Calculated properties

Task: estimate the DD-r²SCAN result for nitrogen at a substitutional site neighboring an interstitial oxygen atom in diamond-cubic Ge (spin state with total moment 0 μB for defect charge +1 and 1 μB for defect charge 0).
Answer: (0/+1) thermodynamic transition level above the valence band edge 0.13 eV and (0/+1) thermodynamic transition level below the conduction band edge 0.58 eV

Q: What does HSE06 give for an iron-for-gallium substitution neighboring a magnesium-for-gallium substitution in beta-Ga2O3 (lowest formation energy configuration for each q) (remark: not checked against measurements)?
A: The (-1/0) thermodynamic transition level above the valence band edge is 1.18 eV, the shift per unit pressure of the (0/-1) defect level measured from the valence band edge, ET − EV is 20 meV/GPa and the pressure dependence of the (0/-1) level depth below EC, d(EC − ET)/dP is 26 meV/GPa.

Task: estimate the PBEsol on r²SCAN geometries result for Pt interstitial in a-Si3N4 (average of the lowest-energy sites of the cells) (remark: not checked against measurements; a learned potential made the glass; the guest binds to a flaw of the glass in some cells).
Answer: (0/+2) thermodynamic transition level above the valence band edge 0.54 eV

Q: What does r²SCAN+rVV10 with HSE06 band edges give for Mn on In's site in In3AlAs4 in P-43m (an ordered alloy) (remark: not converged with the cell's size; spin-orbit coupling matters here, and is left out; less sure for a partly filled d or f shell; this method missed its lab check)?
A: The (-1/0) thermodynamic transition level above the valence band edge is 0.31 eV and the (-1/0) thermodynamic transition level below the conduction band edge is 0.73 eV.

Q: What does HSE06 give for Al on Hf's site next to S on O's site in monoclinic HfO2 in P21/c (in its lowest form at each charge) (remark: its two charges lie on unlike sites or axes; not checked against measurements)?
A: The (-1/+3) thermodynamic transition level above the valence band edge is 2.39 eV, the shift per unit pressure of the (+3/-1) defect level measured from the valence band edge, ET − EV is 12 meV/GPa and the pressure dependence of the (+3/-1) level depth below EC, d(EC − ET)/dP is -12 meV/GPa.

Task: estimate the DD-r²SCAN result for a calcium-for-gallium substitution neighboring a phosphorus-for-nitrogen substitution in wurtzite GaN (lowest formation energy configuration for each q) (remark: its two charges lie on unlike sites or axes; not checked against measurements).
Answer: (0/+1) thermodynamic transition level above the valence band edge 1.12 eV, shift per unit pressure of the (+1/0) defect level measured from the valence band edge, ET − EV 3 meV/GPa and pressure dependence of the (+1/0) level depth below EC, d(EC − ET)/dP 35 meV/GPa

Task: estimate the HSE06 on r²SCAN geometries result for Co interstitial in a-Zr2Al2O7 (average of the lowest-energy sites of the cells) (remark: not checked against measurements; a learned potential made the glass; charge or spin leaves the guest in some cells).
Answer: (0/+1) thermodynamic transition level above the valence band edge 4.49 eV and (-1/0) thermodynamic transition level above the valence band edge 4.65 eV

Q: What does r²SCAN with HSE06 band edges + a hydrogenic model with r²SCAN's band mass give for Pb on In's site in wurtzite InN in P63mc (remark: an unsure finite-size correction; spin-orbit coupling matters here, and is left out; this method missed its lab check)?
A: The (0/+1) thermodynamic transition level above the valence band edge is 0.67 eV and the (0/+1) thermodynamic transition level below the conduction band edge is 0.01 eV.

Q: What does G0W0 from r²SCAN + r²SCAN relaxation energies give for a ruthenium-for-barium substitution in rhombohedral TiBaO3 in R3m, No. 160 (remark: not converged with the cell's size; less sure for a partly filled d or f shell; the carriers may be the host's own; a charge may not be stable; the host's gap is unsure; a doubtful quasiparticle; not checked against measurements)?
A: The (-2/-1) thermodynamic transition level above the valence band edge is 3.68 eV.

Q: What does r²SCAN with HSE06 band edges give for an iridium-for-aluminum substitution in ordered Ga0.875Al0.125As in F-43m, No. 216 (alloy with ordered site occupancies) (remark: spin-orbit coupling matters here, and is left out; less sure for a partly filled d or f shell; a charge may not be stable; a lower state may be missing)?
A: The (+1/+2) thermodynamic transition level above the valence band edge is 0.15 eV and the (+1/+2) thermodynamic transition level below the conduction band edge is 1.34 eV.

Task: estimate the DD-RSH-CAM result for Sr on As's site in monoclinic As2Se3 in P21/c (on the 4e site with 3 Se neighbours at a mean 2.42 Å) (remark: a charge may not be stable; this method missed its lab check).
Answer: (-1/+1) thermodynamic transition level above the valence band edge 1.00 eV and (-1/+1) thermodynamic transition level below the conduction band edge 1.15 eV

Q: What does r²SCAN+rVV10 on r²SCAN geometries give for Ru interstitial in a-As2Se3 (average of the lowest-energy sites of the cells) (remark: not checked against measurements; a learned potential made the glass; the guest binds to a flaw of the glass in some cells; inside a band)?
A: The (+2/+4) thermodynamic transition level above the valence band edge is -0.28 eV.

Q: What does PBEsol on r²SCAN geometries give for an additional yttrium atom in an amorphous Si-rich SiN:H matrix with 13 atomic percent hydrogen (average of the lowest-energy sites of the cells) (remark: not checked against measurements; the glass is a bond-switching model; a charge between them is left out, as it didn't stay on the guest)?
A: The (+1/+3) thermodynamic transition level above the valence band edge is 0.02 eV.

Task: estimate the HSE06 result for B on Si's site next to C on Si's site in beta-Si3N4 in P63/m (net spin 1 μB at charge 0 and 0 μB at charge -1, in a metastable form at charge -1) (remark: the pair isn't bound at some charges).
Answer: (-1/0) thermodynamic transition level above the valence band edge 1.64 eV and (-1/0) thermodynamic transition level below the conduction band edge 4.13 eV

Q: What does DD-r²SCAN give for palladium at a substitutional site neighboring an interstitial hydrogen atom in c-Si (lowest formation energy configuration for each q) (remark: the spin is unsure)?
A: The (-1/0) thermodynamic transition level above the valence band edge is 0.81 eV, the shift per unit pressure of the (0/-1) defect level measured from the valence band edge, ET − EV is -6 meV/GPa and the pressure dependence of the (0/-1) level depth below EC, d(EC − ET)/dP is -11 meV/GPa.

Task: estimate the HSE06 result for an interstitial nickel atom in ceria (CeO2) (remark: a lower state may be missing; less sure for a partly filled d or f shell; r2SCAN misplaces the host's 4f levels; the host's gap may be too narrow; this method missed its lab check).
Answer: (+1/+2) thermodynamic transition level above the valence band edge 2.62 eV, (+1/+2) thermodynamic transition level below the conduction band edge 1.01 eV, (0/+1) thermodynamic transition level above the valence band edge 3.24 eV and (0/+1) thermodynamic transition level below the conduction band edge 0.39 eV

Task: estimate the DD-PBE0 on r²SCAN geometries result for Ir interstitial in a-Sc2O3 (average of the lowest-energy sites of the cells) (remark: not checked against measurements; a learned potential made the glass).
Answer: (+2/+3) thermodynamic transition level above the valence band edge 2.72 eV, (+1/+2) thermodynamic transition level above the valence band edge 2.84 eV and (-1/+1) thermodynamic transition level above the valence band edge 3.87 eV

Q: What does HSE06 give for Ir on Ga's site in CuAu-I ordered InGaAs2 in P-4m2 (an ordered alloy, in its lowest form at each charge) (remark: not checked against measurements)?
A: The (+1/+2) thermodynamic transition level above the valence band edge is 0.12 eV, the shift per unit pressure of the (+2/+1) defect level measured from the valence band edge, ET − EV is -20 meV/GPa and the pressure dependence of the (+2/+1) level depth below EC, d(EC − ET)/dP is 124 meV/GPa.

Task: estimate the r²SCAN with HSE06 band edges result for interstitial B in cubic Y2O3 in Ia-3 (remark: a lower state may be missing; a charge may not be stable; the carriers may be the host's own; the host's gap may be too narrow).
Answer: (-3/-2) thermodynamic transition level above the valence band edge 5.53 eV and (-3/-2) thermodynamic transition level below the conduction band edge 0.13 eV

Q: What does r²SCAN+rVV10 with HSE06 band edges give for an arsenic-for-gallium substitution in ordered Ga0.5Al0.5Sb in P-4m2, No. 115 (alloy with ordered site occupancies) (remark: spin-orbit coupling matters here, and is left out)?
A: The (0/+1) thermodynamic transition level above the valence band edge is 0.52 eV and the (0/+1) thermodynamic transition level below the conduction band edge is 0.58 eV.

Q: What does dielectric-dependent range-separated hybrid r²SCAN give for an adatom of Cl on free-standing monolayer ZrNCl (β) (remark: such values missed their lab check)?
A: The (-1/0) thermodynamic transition level above the valence band edge is 3.10 eV, the (-1/0) thermodynamic transition level below the conduction band edge is 0.78 eV and the defect level ε(0/-1) with respect to the vacuum level is -4.87 eV.

Q: What does HSEsol give for a tantalum-for-tin substitution neighboring a zinc-for-tin substitution in rutile SnO2 in P4_2/mnm, No. 136 (lowest formation energy configuration for each q) (remark: not checked against measurements)?
A: The (-1/0) thermodynamic transition level above the valence band edge is 0.82 eV, the shift per unit pressure of the (0/-1) defect level measured from the valence band edge, ET − EV is -2 meV/GPa and the pressure dependence of the (0/-1) level depth below EC, d(EC − ET)/dP is 56 meV/GPa.

Q: What does G0W0 from r²SCAN + r²SCAN relaxation energies give for a gold-for-gallium substitution in zinc blende GaP (remark: spin-orbit coupling matters here, and is left out; less sure for a partly filled d or f shell; not converged with the cell's size; not checked against measurements)?
A: The (-2/-1) thermodynamic transition level above the valence band edge is 1.24 eV.

Q: What does HSE06 give for a carbon-on-silicon antisite neighboring a chlorine-for-carbon substitution in 4H-SiC (h site of C, k site of Si, net magnetization 0 μB in the +3 charge state and 1 μB in the +2 charge state, +2 charge state in a metastable structure)?
A: The (+2/+3) thermodynamic transition level above the valence band edge is 0.95 eV and the (+2/+3) thermodynamic transition level below the conduction band edge is 2.19 eV.

Task: estimate the HSE06 result for a nickel-for-scandium substitution in cubic Sc2O3 in Ia-3, No. 206 (site 8a, first coordination shell 6 × O, average site–O distance 2.12 Å) (remark: less sure for a partly filled d or f shell; the host's gap may be too narrow; this method missed its lab check).
Answer: (0/+1) thermodynamic transition level above the valence band edge 1.23 eV, (0/+1) thermodynamic transition level below the conduction band edge 4.48 eV, (-1/0) thermodynamic transition level above the valence band edge 1.51 eV and (-1/0) thermodynamic transition level below the conduction band edge 4.21 eV

Task: estimate the DD-RSH-CAM result for a rhodium-for-zirconium substitution in ordered Hf0.5Zr0.5O2 in P2_1, No. 4 (alloy with ordered site occupancies) (remark: less sure for a partly filled d or f shell).
Answer: (0/+1) thermodynamic transition level above the valence band edge 1.66 eV, (0/+1) thermodynamic transition level below the conduction band edge 5.06 eV, (-1/0) thermodynamic transition level above the valence band edge 2.35 eV, (-1/0) thermodynamic transition level below the conduction band edge 4.37 eV, (-2/-1) thermodynamic transition level above the valence band edge 4.09 eV and (-2/-1) thermodynamic transition level below the conduction band edge 2.63 eV

Task: estimate the r²SCAN result for Si on La's site in hexagonal La2O3 in P-3m1 (net spin 0 μB at charge +1 and 1 μB at charge 0) (remark: one charge is never the lowest (negative U); depends on the cell's size; this method missed its lab check).
Answer: (0/+1) thermodynamic transition level above the valence band edge 3.96 eV and (0/+1) thermodynamic transition level below the conduction band edge 0.26 eV

Task: estimate the r²SCAN result for a potassium-for-aluminum substitution in wurtzite AlN in P6_3mc, No. 186 (spin state with total moment 1 μB for defect charge +1 and 0 μB for defect charge 0) (remark: the spin is unsure; may be a broken-symmetry spin state; this method missed its lab check).
Answer: (0/+1) thermodynamic transition level above the valence band edge 0.66 eV and (0/+1) thermodynamic transition level below the conduction band edge 4.25 eV

Q: What does HSE06 give for a carbon-for-silicon substitution neighboring a gallium-for-silicon substitution in low quartz (SiO2) (lowest formation energy configuration for each q) (remark: its two charges lie on unlike sites or axes; not checked against measurements)?
A: The (-1/0) thermodynamic transition level above the valence band edge is 2.25 eV, the shift per unit pressure of the (0/-1) defect level measured from the valence band edge, ET − EV is -129 meV/GPa and the pressure dependence of the (0/-1) level depth below EC, d(EC − ET)/dP is 234 meV/GPa.

Q: What does r²SCAN give for a zinc-for-zirconium substitution in monoclinic ZrO2 (spin state with total moment 0 μB for defect charge 0 and 1 μB for defect charge -1) (remark: one charge is never the lowest (negative U); this method missed its lab check)?
A: The (-1/0) thermodynamic transition level above the valence band edge is 0.79 eV and the (-1/0) thermodynamic transition level below the conduction band edge is 3.36 eV.

Q: What does PBEsol on r²SCAN geometries give for one excess Ni atom in amorphous carbon hydrogenated to 36 at.% H (average of the lowest-energy sites of the cells) (remark: not checked against measurements; the glass is a bond-switching model; charge or spin leaves the guest in some cells; an electronic state is unsure; inside a band)?
A: The (+1/+2) thermodynamic transition level above the valence band edge is -1.31 eV.

Task: estimate the DD-r²SCAN result for a gold-for-zinc substitution in wurtzite ZnO in P6_3mc, No. 186 (spin state with total moment 1 μB for defect charge +2 and 0 μB for defect charge +1).
Answer: (+1/+2) thermodynamic transition level above the valence band edge 0.49 eV and (+1/+2) thermodynamic transition level below the conduction band edge 2.86 eV